Calculations on In2VTe4 (P-3m1, no. 164) with r2SCAN+rVV10 yield a phonon cutoff frequency of 220 1/cm, a highest long-wavelength LO phonon frequency ω_LO of 219 1/cm, an average phonon frequency of 120 1/cm, a Debye temperature from the mean phonon frequency of 229 K, a width of the widest forbidden frequency range between phonon bands of 13 1/cm and a ZPVE of 22.2 meV per atom.
Calculations on SmPd2Ge2 (I4/mmm) with DFT (r2SCAN) yield a phonon cutoff frequency of 259 1/cm, an average phonon frequency of 133 1/cm, a Debye temperature from the mean phonon frequency of 254 K, a width of the widest forbidden frequency range between phonon bands of 25 1/cm, a ZPVE of 24.7 meV per atom and a mass-specific isochoric heat capacity at 298 K of 0.236 J/g·K.
Calculations on Li4UO5 (I4/m, no. 87) with DFT (r2SCAN) yield a phonon cutoff frequency of 768 1/cm, a highest long-wavelength LO phonon frequency ω_LO of 768 1/cm, an average phonon frequency of 336 1/cm, a Debye temperature from the mean phonon frequency of 645 K, a width of the widest forbidden frequency range between phonon bands of 0 1/cm and a ZPVE of 62.6 meV per atom.
Calculations on CdZnTe2 (P3m1, no. 156) with r2SCAN+rVV10 yield a phonon cutoff frequency of 196 1/cm, a highest long-wavelength LO phonon frequency ω_LO of 196 1/cm, an average phonon frequency of 113 1/cm, a Debye temperature from the mean phonon frequency of 216 K, a width of the widest forbidden frequency range between phonon bands of 0 1/cm and a ZPVE of 21.0 meV per atom.
Calculations on Cs2WS4 (Pnma) with r2SCAN+rVV10 yield a phonon cutoff frequency of 494 1/cm, a highest long-wavelength LO phonon frequency ω_LO of 494 1/cm, an average phonon frequency of 170 1/cm, a Debye temperature from the mean phonon frequency of 326 K, a width of the widest forbidden frequency range between phonon bands of 267 1/cm and a ZPVE of 31.6 meV per atom.
Calculations on 8H perovskite NaBa4Ru3O12 with DFT (r2SCAN) yield a phonon cutoff frequency of 781 1/cm, an average phonon frequency of 306 1/cm, a Debye temperature from the mean phonon frequency of 588 K, a width of the widest forbidden frequency range between phonon bands of 30 1/cm, a ZPVE of 57.0 meV per atom and a mass-specific isochoric heat capacity at 298 K of 0.378 J/g·K.
Calculations on scandium(III) selenide (C2/c, no. 15) with DFT (r2SCAN) yield a phonon cutoff frequency of 314 1/cm, an average phonon frequency of 161 1/cm, a Debye temperature from the mean phonon frequency of 309 K, a width of the widest forbidden frequency range between phonon bands of 0 1/cm, a ZPVE of 30.0 meV per atom and a mass-specific isochoric heat capacity at 298 K of 0.360 J/g·K.
Calculations on strontium orthostannate (P42/ncm, no. 138) with DFT (r2SCAN) yield a phonon cutoff frequency of 762 1/cm, an average phonon frequency of 286 1/cm, a Debye temperature from the mean phonon frequency of 549 K, a width of the widest forbidden frequency range between phonon bands of 65 1/cm, a ZPVE of 53.2 meV per atom and a mass-specific isochoric heat capacity at 298 K of 0.405 J/g·K.
Calculations on Sc3MgRu2 (P4/mmm, no. 123) with DFT (r2SCAN) yield a phonon cutoff frequency of 315 1/cm, an average phonon frequency of 184 1/cm, a Debye temperature from the mean phonon frequency of 353 K, a width of the widest forbidden frequency range between phonon bands of 0 1/cm, a ZPVE of 34.2 meV per atom and a mass-specific isochoric heat capacity at 298 K of 0.386 J/g·K.
With DFT (r2SCAN), we obtain for AgIrCl2F4 (C2/m, no. 12) (remark: may be too low, without LO-TO splitting) a phonon cutoff frequency of 603 1/cm.
Calculations on rubidium copper trichloride (P63/mmc, no. 194) with r2SCAN+rVV10 (remark: has imaginary modes; may be too low, without LO-TO splitting) yield a phonon cutoff frequency of 268 1/cm.
With DFT (r2SCAN), we obtain for Li2Si2O5 (Ccc2) a phonon cutoff frequency of 1265 1/cm, a highest long-wavelength LO phonon frequency ω_LO of 1265 1/cm, an average phonon frequency of 516 1/cm, a Debye temperature from the mean phonon frequency of 990 K, a width of the widest forbidden frequency range between phonon bands of 124 1/cm and a ZPVE of 95.9 meV per atom.
Calculations on KLaGeS4 (P21, no. 4) with r2SCAN+rVV10 yield a phonon cutoff frequency of 441 1/cm, a highest long-wavelength LO phonon frequency ω_LO of 441 1/cm, an average phonon frequency of 189 1/cm, a Debye temperature from the mean phonon frequency of 363 K, a width of the widest forbidden frequency range between phonon bands of 85 1/cm and a ZPVE of 35.2 meV per atom.
Calculations on Al2(Se2O5)(SeO3)2 (Pc) with DFT (r2SCAN) yield a phonon cutoff frequency of 918 1/cm, a highest long-wavelength LO phonon frequency ω_LO of 918 1/cm, an average phonon frequency of 410 1/cm, a Debye temperature from the mean phonon frequency of 787 K, a width of the widest forbidden frequency range between phonon bands of 10 1/cm and a ZPVE of 76.3 meV per atom.
With r2SCAN+U, we obtain for CaMnTeO6 (P312, no. 149) a phonon cutoff frequency of 725 1/cm, an average phonon frequency of 407 1/cm, a Debye temperature from the mean phonon frequency of 781 K, a width of the widest forbidden frequency range between phonon bands of 76 1/cm, a ZPVE of 75.7 meV per atom and a mass-specific isochoric heat capacity at 298 K of 0.504 J/g·K.
Calculations on Hg3(AsO4)Br (P213, no. 198) with DFT (r2SCAN) yield a phonon cutoff frequency of 806 1/cm, a highest long-wavelength LO phonon frequency ω_LO of 805 1/cm, an average phonon frequency of 258 1/cm, a Debye temperature from the mean phonon frequency of 495 K, a width of the widest forbidden frequency range between phonon bands of 242 1/cm and a ZPVE of 48.0 meV per atom.
With r2SCAN+rVV10, we obtain for Pd2SnO6 (C2/m) a phonon cutoff frequency of 634 1/cm, a highest long-wavelength LO phonon frequency ω_LO of 634 1/cm, an average phonon frequency of 408 1/cm, a Debye temperature from the mean phonon frequency of 783 K, a width of the widest forbidden frequency range between phonon bands of 69 1/cm and a ZPVE of 75.9 meV per atom.
Calculations on Rb4ThO4 (C2/m) with DFT (r2SCAN) yield a phonon cutoff frequency of 514 1/cm, an average phonon frequency of 185 1/cm, a Debye temperature from the mean phonon frequency of 355 K, a width of the widest forbidden frequency range between phonon bands of 21 1/cm, a ZPVE of 34.4 meV per atom and a mass-specific isochoric heat capacity at 298 K of 0.323 J/g·K.
Calculations on Mg6SeS5 (C2/m, no. 12) with DFT (r2SCAN) yield a phonon cutoff frequency of 394 1/cm, a highest long-wavelength LO phonon frequency ω_LO of 394 1/cm, an average phonon frequency of 216 1/cm, a Debye temperature from the mean phonon frequency of 415 K, a width of the widest forbidden frequency range between phonon bands of 0 1/cm and a ZPVE of 40.2 meV per atom.
Calculations on sodium pyrosulfate (P-1, no. 2) with DFT (r2SCAN) yield a phonon cutoff frequency of 1347 1/cm, a highest long-wavelength LO phonon frequency ω_LO of 1347 1/cm, an average phonon frequency of 478 1/cm, a Debye temperature from the mean phonon frequency of 918 K, a width of the widest forbidden frequency range between phonon bands of 207 1/cm and a ZPVE of 89.0 meV per atom.
With DFT (r2SCAN), we obtain for Cu2MgO4 (I41/amd, no. 141) a phonon cutoff frequency of 746 1/cm, a highest long-wavelength LO phonon frequency ω_LO of 744 1/cm, an average phonon frequency of 392 1/cm, a Debye temperature from the mean phonon frequency of 752 K, a width of the widest forbidden frequency range between phonon bands of 0 1/cm and a ZPVE of 72.9 meV per atom.
With r2SCAN+rVV10, we obtain for BiInTe2 (R3m, no. 160) (remark: may be too low, without LO-TO splitting) a phonon cutoff frequency of 135 1/cm.
Calculations on SrSnF6 (R-3, no. 148) with DFT (r2SCAN) yield a phonon cutoff frequency of 621 1/cm, a highest long-wavelength LO phonon frequency ω_LO of 620 1/cm, an average phonon frequency of 251 1/cm, a Debye temperature from the mean phonon frequency of 482 K, a width of the widest forbidden frequency range between phonon bands of 189 1/cm and a ZPVE of 46.7 meV per atom.
Calculations on Y2MnPdO6 (P21/c, no. 14) with r2SCAN+U yield a phonon cutoff frequency of 602 1/cm, a highest long-wavelength LO phonon frequency ω_LO of 602 1/cm, an average phonon frequency of 328 1/cm, a Debye temperature from the mean phonon frequency of 630 K, a width of the widest forbidden frequency range between phonon bands of 0 1/cm and a ZPVE of 61.1 meV per atom.